crystal & space group & case & functional & result \\
\hline
InAl₁₆Sb₁₅O₄₈ & R3, rhombohedral & - & hybrid DFT (HSE06) & calculated band gap 3.51 eV \\
Ag₂CdSiS₄ & I-42m, tetragonal & - & an optimally tuned hybrid (PBE-based) & tuned share of exact exchange at short range 28.5 %; spread of the Wannier function that it's tuned on 2.09 Å² \\
RhV₂S₄ & C2/m, monoclinic & - & r2SCAN+rVV10 & formation energy -1.05 eV/atom \\
GaSiO3 & I41/a & - & DFT (r2SCAN) & hole self-trapping energy 1.31 eV; depth of the self-trapped hole's level 3.02 eV; depth of the level of a hole self-trapped on O 0.00 eV \\
LiCaSb & Pnma, orthorhombic & - & DFT (r2SCAN) & shear modulus 29 GPa; Young's modulus 70 GPa \\
V₃Pd₅ & Pbam, orthorhombic & - & DFT (r2SCAN) & formation energy -0.26 eV/atom \\
SrPdTeO₆ & P312, trigonal & (11-22) facet & DFT (r2SCAN) & surface energy 1.20 J/m2 \\
In3Te4 & R-3m & - & rev-vdW-DF2 & formation energy -0.28 eV/atom \\